Calculated properties

compound  case  functional  remark  wave number (harmonic) [1/cm]
SiO2(101) (α-cristobalite, 4.9 single silanols/nm²)  band of the O-H stretch of hydrogen-bonded OH bonded to Si (one mode per cell) at the reacting site after the step O-MoCl3(OH)* + H2O → O-MoCl2(OH)2* + HCl (earlier: MoCl5 binds at O-H and loses Cl as HCl, then H2O replaces the grafted group's Cl with OH, releasing HCl), simulation cell of 1.6 nm²  rev-vdW-DF2  such values missed their lab check in r2SCAN+rVV10; the product may have lower forms  3418